DFT results

1. TiHfPb₂O₆ (P4/mmm, #123), on the lattice of Pb2HfZrO6: DFT (LDA) nearest-neighbor distance averaged over all atoms 2.173 Å, ⟨dNN⟩ (Ti site, 6-fold coordination) 2.016 Å
2. YLuO3 (P3m1), -3% biaxial strain in the (0001) plane, other dimensions held: DFT-r2SCAN nearest-neighbor distance averaged over all atoms 2.194 Å, distance from oxygen to the closest atom in its first coordination shell 2.116 Å, largest O–ligand distance in the first coordination shell 2.496 Å
3. Ge₂Sb₂SeTe₄ (Cm, #8), -4.5% biaxial strain in the (010) plane, other dimensions held: DFT-PBEsol nearest-neighbor distance averaged over all atoms 2.779 Å, distance from antimony to the closest atom in its first coordination shell 2.703 Å, largest Sb–ligand distance in the first coordination shell 3.056 Å
4. CoF2 (P42/mnm): DFT-PBEsol (remark: doubtful) nearest-neighbor distance averaged over all atoms 1.993 Å, unit-cell edge length c 3.167 Å, ⟨dNN⟩ (Co site, 6-fold coordination) 2.029 Å [experimental value: a = 4.7, c = 3.19 Å (rutile)]
5. SrCaNF (R3m, #160), +1% biaxial strain in the (0001) plane, other dimensions held: DFT-PBEsol nearest-neighbor distance averaged over all atoms 2.514 Å, distance from fluorine to the closest atom in its first coordination shell 2.665 Å, largest F–ligand distance in the first coordination shell 2.706 Å
6. Sb₂Te₃, ultrathin sheet: DFT-PBE nearest-neighbor distance averaged over all atoms 2.929 Å, thickness between the outermost atoms 6.518 Å, lattice parameter along the a axis 4.296 Å, cell length b 10.78 Å, mean first-shell distance ⟨R⟩ for the Te site 3.099 Å
7. Lu₂O₃ (P3̄m1, #164), on the lattice of La2O3: DFT-PBEsol nearest-neighbor distance averaged over all atoms 2.368 Å, ⟨dNN⟩ (Lu site, 7-fold coordination) 2.506 Å
8. Co₃Pt₄Fe (P4̄m2, #115), +1.5% biaxial strain in the (001) plane, other dimensions held: DFT-PBEsol nearest-neighbor distance averaged over all atoms 2.600 Å, distance from cobalt to the closest atom in its first coordination shell 2.563 Å, largest Co–ligand distance in the first coordination shell 2.730 Å
9. Zr₂Si₃C₃Sn₂ (R3m, #160), on the lattice of Ge2Si3C3Sn2: DFT-PBE nearest-neighbor distance averaged over all atoms 2.151 Å, mean first-shell distance ⟨R⟩ for the Zr site 2.531 Å
10. TiO2 (Pbcn), on the lattice of SnO2: DFT-PBE nearest-neighbor distance averaged over all atoms 1.873 Å, ⟨dNN⟩ (Ti site, 6-fold coordination) 2.115 Å
11. SmSbTe (P4/nmm, #129), +3% biaxial strain in the (110) plane, other dimensions held: DFT-PBE nearest-neighbor distance averaged over all atoms 3.161 Å, distance from samarium to the closest atom in its first coordination shell 3.189 Å, largest Sm–ligand distance in the first coordination shell 3.575 Å
12. InTe, ultrathin sheet: DFT-PBEsol nearest-neighbor distance averaged over all atoms 2.795 Å, thickness between the outermost atoms 5.543 Å, lattice parameter along the a axis 4.268 Å, ⟨dNN⟩ (Te site, 3-fold coordination) 2.830 Å